CaBiOsO₆ (P3̄1c) by DFT-r2SCAN -> nearest-neighbour Os–O distance 1.90 Å, nearest-neighbour Bi–O distance 2.26 Å, nearest-neighbour Ca–O distance 2.38 Å